a search for surface states (r2SCAN) run on monoclinic MgZnAl2GeTe3 (No. 7) finished: computed portion of the bandgap spanned by surface states = 0.02 eV, computed extent of occupied surface states into the band gap = 0.00 eV, computed in-gap extent of unoccupied surface states below the bulk CBM = 0.02 eV
r2SCAN run on TlAcW2O8 (I-4), (112) surface finished: surface energy σ = 0.43 J m⁻²
r2SCAN run on zircon-type scandium vanadate(100) surface (No. 141) finished: ionization potential (IP) = 7.88 eV
r2SCAN+rVV10 run on cubic Ge(SeO3)2 (No. 205) finished: enthalpy of formation = -1.18 eV atom⁻¹
r2SCAN run on tetragonal TiW2Sn (No. 129) finished: magnetization M = 0.00 μB/atom
HSE06 run on tetragonal copper tantalum sulfide (Cu3TaS4) (No. 121) finished: V/N = 19.3 Å3/atom
r2SCAN run on tetragonal Sr2IrTaO6 (No. 87) finished: enthalpy of formation = -2.69 eV atom⁻¹
r2SCAN run on trigonal Ti4Ga2C3 (No. 164) finished: magnetization M = 0.00 μB/atom
r2SCAN run on cubic Ca3Pd12Ag (No. 229) finished: magnetization M = 0.00 μB/atom
r2SCAN run on orthorhombic Pb3Ru4O13 (No. 51) finished: energy required to liberate one O2 molecule = 1.17 eV per molecule, mass loss as O2 in the first decomposition step = 1.6 %
r2SCAN run on triclinic Cu12Ga5Al7S24 (No. 1) finished: magnetization M = 0.00 μB/atom
r2SCANh run on Sr2Ce2O5 (Cmcm) finished: computed energy gap = 1.33 eV
r2SCAN run on rhombohedral LiZnSnSbO6 (No. 146) finished: high-frequency dielectric constant ε_∞ (r2SCAN) = 4.07
the study of doping limits (r2SCAN, against HSE06's band edges) run on Pm4O5Se (P-3m1) finished: p-type doping limit above the VBM = -0.24 eV, n-type pinning energy below the CBM = -0.42 eV
r2SCAN run on rhombohedral CaAg3HfTa3O12 (No. 161) finished: V/N = 12.3 Å3/atom
the RPA on the rivals' mixture (on r2SCAN's orbitals) run on tetragonal LiRuAl2 (No. 123) finished: energy relative to the competing phase assemblage in the random-phase approximation = 41 meV atom⁻¹
r2SCAN+rVV10 run on tetragonal Cs3RbLi3Te3 (No. 129) finished: density = 3.70 g cm⁻³, energy above the convex hull of competing phases = 27 meV atom⁻¹, cohesive energy = 2.67 eV atom⁻¹, electronic density of states at the Fermi level N(E_F) = 0.12 per eV per atom
r2SCAN run on tetragonal SrIr4Ge4 (No. 123) finished: enthalpy of formation = -0.41 eV atom⁻¹
r2SCAN run on Ca3RuO (Pm-3m), (221) surface finished: surface energy σ = 0.93 J m⁻²
r2SCAN+rVV10 run on Ca3In4O9 (C2/m), (001) surface finished: surface energy σ = 1.41 J m⁻²
PBEsol run on tetragonal SrTa4C4(110) surface (No. 87) finished: surface energy σ = 2.17 J m⁻²
r2SCAN+rVV10 run on triclinic Zn2InGaSb2Te2 (No. 1) finished: magnetization M = 0.00 μB/atom
LDA run on Co2HfGe (Fm-3m), compare: mixture finished: V_LDA = 12.76 Å3/atom, LDA-calculated formation enthalpy ΔH_f at 0 K = -0.500 eV atom⁻¹, largest atomic magnetic moment in the local density approximation = 0.71 μB
r2SCAN run on monoclinic PaVO5 (No. 14), neutral Vac_O defect, O-rich finished: defect formation energy = 2.08 eV
r2SCAN run on 2H-YCuO2 (P63/mmc) finished: density = 5.00 g cm⁻³, energy above the convex hull of competing phases = 20 meV atom⁻¹, cohesive energy = 6.02 eV atom⁻¹
the RPA on parting layers (on PBEsol's orbitals, with r2SCAN+rVV10's spacing and relaxation) run on hexagonal NaSnP (No. 186) finished: exfoliation energy in the random phase approximation = 64.9 meV Å⁻²
r2SCAN run on monoclinic Li6GaAl(O2)8 (No. 12) finished: enthalpy of formation = -1.19 eV atom⁻¹
r2SCAN+rVV10 run on trigonal KZr2SbTe2 (No. 164) finished: enthalpy of formation = -1.04 eV atom⁻¹
HSE06+D3 run on MgZnTe2 (I-42d) finished: computed smallest direct gap = 2.96 eV, computed band gap with SOC = 2.67 eV, density = 4.81 g cm⁻³, energy above the convex hull of competing phases = 47 meV atom⁻¹
the study of adsorption in HSE06 (starting from r2SCAN's structures) run on cubic Pd16Se7(110) surface (No. 217) finished: carbon adsorption energy calculated with the HSE06 hybrid functional = 3.08 eV
r2SCAN run on monoclinic Au6AlSe2 (No. 11) finished: density = 12.07 g cm⁻³, energy above the convex hull of competing phases = 137 meV atom⁻¹, cohesive energy = 3.41 eV atom⁻¹, electronic density of states at the Fermi level N(E_F) = 0.27 per eV per atom
r2SCAN+rVV10 run on Sr4SnTeSe (I212121), (101) surface (remark: may be polar) finished: surface energy σ = 0.66 J m⁻²